Simulation summary

When the band of the N-C stretch of CH3 bonded to N (mixed with the rock of CH3 bonded to N; N-C stretch of CH2 bonded to C and N; the higher in wavenumber of 2 such; one mode per cell) at the reacting site after the step Hf(NEtMe)4 → Hf(NEtMe)3* + NEtMe* on bare Si(100), with buckled dimers (p(2×2)) (1.2 nm² cell) is calculated with GGA-PBEsol (remark: not checked against measurements; the product may have lower forms), the IR intensity per cell with the field normal to the surface is 0.0 km/mol.

When the band of the Si-O stretch of O bonded to Hf and Si (mixed with the Hf-O stretch of O bonded to Hf and Si; one mode per cell) at the reacting site before the step Hf-O-H* + SiH3(NiPr2) → Hf-O-SiH3* + HNiPr2 (earlier: HfCl4 binds at O-H and loses Cl as HCl, then H2O replaces the grafted group's Cl with OH, releasing HCl (three times)) on (101) surface of α-cristobalite SiO₂ with 4.9 Q³ silanols/nm² (in-plane cell area of 1.6 nm²) is calculated with r2SCAN+rVV10 (remark: not checked against measurements), the IR intensity per cell with the field normal to the surface is 370 km/mol.